Formula & Symmetry & System & Method & Remark & Result \\
\hline
amorphous ternary oxide containing indium and gallium in a mole ratio of 2 to 1 & - & O atom (neighbours Ga at 1.88 Å (which has 4 O), Ga at 1.90 Å (4 O), In at 2.13 Å (5 O); 2.63 Å from the defect) at interstitial H (charge -1; as H on metal; nearest metals In at 1.9 Å, Ga at 2.4 Å, In at 2.6 Å, Ga at 2.9 Å and In at 3.0 Å) & HSE06 on r²SCAN geometries & such values missed their lab check; a learned potential made the glass; usually not the lowest form at this charge & quadrupole coupling C_Q of ¹⁷O -4.39 MHz; field-gradient asymmetry η 0.45 \\
Pca2₁ ZrO$_{2}$ with 6.25% Gd on cation sites, compensated by vacancies on 1.56% of O sites & - & +3% biaxially strained (001) film, disorder represented by a single Zr$_{30}$Gd$_{2}$O$_{63}$ SQS, concerted polarization flip along the tetragonal pathway & r²SCAN+rVV10 & not checked against measurements; the tetragonal structure is no minimum here, so the path may pass by others & energy of the reversed state relative to the start, with the dopants left in place 10.3 meV per formula unit; spontaneous polarization (half the charge switched along c) 36.3 μC/cm² \\
beta-Si$_{3}$N$_{4}$ & - & V$_{N}$–B$_{Si}$ pair, charge 0, Cs symmetry, atom: the defect's B, with 3 N as neighbours & r2SCAN & - & single-atom (Einstein) wavenumber (stiffest axis, with all other atoms held) 969 cm-1; single-atom (Einstein) wavenumber (middle axis, with all other atoms held) 909 cm-1; single-atom (Einstein) wavenumber (softest axis, with all other atoms held) 590 cm-1 \\
gas-phase reaction MoCl4(NCMe)2 → MoCl3(NCMe)2 + Cl & - & NCMe: acetonitrile & ωB97M-V//PBE0-D3(BJ) & a ground state's spin is unsure & bond dissociation enthalpy at 298 K 272.2 kJ/mol; Gibbs energy of reaction at 298 K and 1 bar 231 kJ/mol; Gibbs energy of reaction at 500 K and 1 bar 203 kJ/mol; Gibbs energy of reaction at 700 K and 1 bar 175 kJ/mol \\
fragmentation pathway [WSCl$_{4}$]⁺ → WCl$_{4}$ + [S]⁺ (gas phase) & - & - & ωB97M-V//ωB97X-D3(BJ) & not checked against measurements & dissociation energy at 0 K 4.11 eV \\
(B, Y) co-doped layered hexagonal AlN with 12.5% B and 12.5% Y on the cation sites, layers held flat & - & fully relaxed, single Al$_{36}$B$_{6}$Y$_{6}$N$_{48}$ SQS & PBEsol & not checked against measurements & energy relative to the wurtzite phase 239.0 meV per formula unit \\
clean (0001) facet of Co & - & HfCl4 adsorbed on a full inhibitor layer of butanethiol (bound by BuSH → C4H9S* + ½ H2; 6.1 per nm²), less one molecule per cell,, lateral cell area: 1.47 nm² & r²SCAN+rVV10 & - & shortest distance from the molecule's Hf to an inhibitor's H 3.46 Å; height of the precursor's Hf above the undisturbed layer's top heavy atom 1.9 Å; net Bader charge of the adsorbed molecule 0.00 e \\
GaN (hexagonal, P63mc) with 6.25% Sn occupancy on the Ga site (2.7×10²¹ cm⁻³) & - & periodic neutral impurities, r2SCAN lattice of the undoped host, spin-orbit coupling neglected & r2SCAN & the same calculation in HSE06 missed its lab check; the Fermi level is uncertain & Fermi level above the valence band edge 3.808 eV; rise of the absorption edge 1.807 eV \\
ScAgSn & #189 & crystal structure from r2SCAN & LAK & - & ballistic conductance per area (across the (0001) plane) 0.145 ×10¹⁵ S/m²; ballistic conductance per area (across the (10-10) plane) 0.0907 ×10¹⁵ S/m²; ballistic conductance per area (across the (11-20) plane) 0.0885 ×10¹⁵ S/m²; ballistic conductance per area (across the (10-11) plane) 0.134 ×10¹⁵ S/m² \\
gaseous InMeCl2 & - & name: dichloro(methyl)indium & ωB97M-V without VV10//ωB97X-D3(BJ) & not checked against measurements & mean static electronic polarizability 11.5 Å³ \\
IrAl & #221 & cleavage along the (110) plane, cleaved between atomic layers 2.12 Å apart, each surface terminated by both Ir and Al & r2SCAN & - & rigid separation energy (at a rigid opening of 1.4 Å) 3.431 J/m²; rigid separation energy (at a rigid opening of 1.9 Å) 3.979 J/m²; rigid separation energy (at a rigid opening of 2.6 Å) 4.276 J/m²; rigid separation energy (at a rigid opening of 3.6 Å) 4.399 J/m²; rigid separation energy (rigidly separated, far apart) 4.432 J/m² \\
amorphous Al$_{2}$O$_{3}$ with 7.2 OH per 100 Å² of surface & - & reaction O-[C2H6ClSi]* + MoCl5 → O-MoCl4* + [C2H6ClSi]Cl at a full inhibitor layer of dichlorodimethylsilane (bound by SiMe2Cl2 + H* → SiC2H6Cl* + HCl; 3.6 per nm²), lateral cell area: 1.11 nm² & HSE06-D3(BJ)//r²SCAN+rVV10 & not checked against measurements; from a constrained structure, not a true saddle; one patch of a glass that a learned potential made; the slab has a lower form & transition-state energy (relative to the separated reactants) 2.88 eV; activation barrier (from the adsorbed state) 3.52 eV \\